Calculated properties

amorphous indium gallium zinc oxide with an atomic ratio of In:Ga:Zn = 4:1:1, In atom (bonded to 4 O; 3.28 Å from the defect) at an O vacancy holding one H (charge -1; as H on metal; the missing O was bonded to 2 In, 1 Ga and 1 Zn; nearest metals Zn at 1.8 Å, In at 1.8 Å, Zn at 2.5 Å, In at 2.7 Å and In at 3.5 Å) / HSE06 on r2SCAN geometries (remark: such values missed their lab check, which had only other elements; a learned potential made the glass; it may ionize in a larger cell; metals trap two of the electrons, and in HSE06 such forms are almost never as stable as charge +1) / ¹¹⁵In NMR quadrupolar coupling parameter C_Q: -169 MHz
In-Ga-O in the amorphous phase (In:Ga at. ratio 1:2), In atom (bonded to 5 O at 2.04 to 2.24 Å), quenched, defect-free, sample ID 1 / DFT-r2SCAN (remark: such values missed their lab check, which had only other elements; a learned potential made the glass) / ¹¹⁵In NMR quadrupolar coupling parameter C_Q: 379 MHz / EFG asymmetry parameter η: 0.74
amorphous In-Ga-Zn oxide (In:Ga:Zn = 3:1:1), In atom (neighbours O at 2.04, 2.12, 2.23, 2.25 and 2.46 Å; H at 1.96 Å; nearest metal Ga at 3.00 Å; 1.96 Å from the defect) at interstitial H (charge -1; as H on metal; nearest metals In at 2.0 Å, In at 2.0 Å, In at 2.8 Å, In at 2.9 Å and In at 3.0 Å) / HSE06 on r2SCAN geometries (remark: such values missed their lab check, which had only other elements; a learned potential made the glass; usually not the lowest form at this charge; includes a lasting rearrangement of the glass; the sign means little, as η is near 1) / ¹¹⁵In NMR quadrupolar coupling parameter C_Q: -297 MHz / EFG asymmetry parameter η: 0.94
In-Zn-O in the amorphous phase (In:Zn at. ratio 5:1), In atom (bonded to 6 O at 2.10 to 2.26 Å), quenched, defect-free, sample ID 1 / DFT-r2SCAN (remark: such values missed their lab check, which had only other elements; a learned potential made the glass) / ¹¹⁵In NMR quadrupolar coupling parameter C_Q: 64 MHz / EFG asymmetry parameter η: 0.85